First-principles data

r2SCAN+rVV10 gives a bilayer of H-WSeTe (Se-W-Te from the bottom) with its upper layer shifted 5/6 of the cell's long diagonal from AbA AbA stacking (sites lettered from the bottom, anions in capitals, AbA BcB is at 1/3) (remark: not checked against measurements) a relative stacking energy (AbA BcB set to zero) of 50.66 meV per unit cell, a spacing of the atomic planes bounding the van der Waals gap of 3.790 Å and a dipole potential step (upper vacuum relative to lower vacuum) of 1407.6 mV.
DFT-LDA gives a bilayer of H-WSTe (S-W-Te from the bottom) on H-WSTe (Te-W-S from the bottom) in AbA AbA stacking (sites lettered from the bottom, anions in capitals) (remark: not checked against measurements) a relative stacking energy (AbA BcB set to zero) of 80.57 meV per unit cell and a spacing of the atomic planes bounding the van der Waals gap of 3.612 Å.